cubic W (tungsten) in Im$\bar{3}$m, No. 229, Mg substituting for W at the unstable stacking fault for 1/2[1$\bar{1}$1] slip on (110) / RPBE on r2SCAN geometries (remark: not checked against measurements; the reference site may not be converged) / segregation energy (on the site nearest the fault plane, negative if bound): -0.444 eV
BN in F-43m, interstitial Li at the intrinsic stacking fault on (111), charge +1 / r2SCAN (remark: not checked against measurements) / segregation energy (on the lowest site in the fault, negative if bound, from the side of the polar fault on which the guest's energy is lower): -0.657 eV